DFT results

## N2H4 adsorbed on bare α-quartz SiO2(0001) with siloxane-bridge termination, non-dissociative adsorption, θ = 0.70 nm⁻²
rev-vdW-DF2//r2SCAN+rVV10 results
remark: not checked against measurements
energy of adsorption, negative when adsorption is favorable: -0.33 eV